When tetragonal Ag1 Li1 O4 S1 (space group I-4) is calculated with B1WC, the theoretical band gap is 4.48 eV.
We ran DFT-r2SCAN on ZrTa2Mo2C5 (space group C2/m) (+1% biaxial strain in the (100) plane) and found that its volume is 11.5 A^3/atom.
We ran BEEF-vdW on NaAc2FeO6 (space group Fm-3m) (remark: not the ground state) and found that its largest local spin magnetic moment μ_spin is 2.404 μB.
We ran DFT-r2SCAN on tetragonal calcium tin telluride (Ca₄SnTe₅) (space group I4/mmm) (under 3 GPa pressure) and found that its dilatation ΔV/V is -6.235 %.